Simulation summary

* BaTeO3 (P21/m, no. 11), (001) surface, 20.3 Å film: DFT (r2SCAN) average nearest-neighbor distance ⟨dNN⟩ 2.047 angstrom, separation of the film's two opposite outermost atomic planes 18.52 angstrom, shortest interatomic contact 1.867 angstrom
* niobium iridium germanide NbIrGe (Pnma, no. 62), (001) surface, 7.5 Å film: DFT (PBE) average nearest-neighbor distance ⟨dNN⟩ 2.553 angstrom, separation of the film's two opposite outermost atomic planes 6.147 angstrom, shortest interatomic contact 2.427 angstrom
* Nb3Se2S4 (P1, no. 1), two-dimensional (2D) nanosheet, 2 layers: PBE+D3(BJ) average nearest-neighbor distance ⟨dNN⟩ 2.493 angstrom, thickness excluding van der Waals radii 9.588 angstrom, average interlayer spacing 6.086 angstrom
* ordered In0.4Al0.6P (Imm2, no. 44), (100) surface, 6.0 Å film: DFT (PBEsol) average nearest-neighbor distance ⟨dNN⟩ 2.385 angstrom, separation of the film's two opposite outermost atomic planes 4.517 angstrom, shortest interatomic contact 2.322 angstrom
* yttrium scandium indium nitride YSc2InN4 (I4/mmm, no. 139), (100) surface, 7.0 Å film: DFT (r2SCAN) average nearest-neighbor distance ⟨dNN⟩ 2.267 angstrom, separation of the film's two opposite outermost atomic planes 4.726 angstrom, shortest interatomic contact 2.215 angstrom
* indium antimonide InSb, (110) surface, 9.4 Å film: DFT (PBE) average nearest-neighbor distance ⟨dNN⟩ 2.858 angstrom, separation of the film's two opposite outermost atomic planes 7.660 angstrom, shortest interatomic contact 2.846 angstrom
* ordered In0.5Al0.5N (I-42d, no. 122), (110) surface, 6.6 Å film: DFT (PBEsol) average nearest-neighbor distance ⟨dNN⟩ 1.901 angstrom, separation of the film's two opposite outermost atomic planes 5.313 angstrom, shortest interatomic contact 1.800 angstrom
* ordered Hf0.75Zr0.25S2 (P2/m, no. 10), two-dimensional (2D) nanosheet, 1 layer: PBE+D3(BJ) average nearest-neighbor distance ⟨dNN⟩ 2.547 angstrom, thickness excluding van der Waals radii 2.923 angstrom, a-axis length 3.628 angstrom, b-axis length 12.55 angstrom